Simulation summary

Crystal & Symmetry & Method & Result \\
\hline
OsMn & Pm-3m, #221 & DFT-r2SCAN & largest atom-resolved magnetic moment 3.26 Bohr magnetons; magnetic polarization J 1.31 T; magnitude of the spin polarisation P at the Fermi energy 81 %; energy of the lowest non-ferromagnetic order relative to the ferromagnetic state 74 meV per magnetic atom \\
NiSr$_{4}$O$_{5}$ & R-3m, #166 & r²SCAN+U & largest atom-resolved magnetic moment 1.70 Bohr magnetons; magnetic polarization J 0.15 T; energy of the lowest non-ferromagnetic order relative to the ferromagnetic state 0.0 meV per magnetic atom \\
Mo$_{3}$Mn$_{4}$O$_{13}$ & P-43m, #215 & r²SCAN+U & largest atom-resolved magnetic moment 4.02 Bohr magnetons; magnetic polarization J 0.00 T; energy of the lowest non-ferromagnetic order relative to the ferromagnetic state -12.1 meV per magnetic atom \\
MnZn$_{2}$O$_{3}$ & P31m, #157 & r²SCAN+U & largest atom-resolved magnetic moment 4.01 Bohr magnetons; magnetic polarization J 0.00 T; energy of the lowest non-ferromagnetic order relative to the ferromagnetic state -81 meV per magnetic atom \\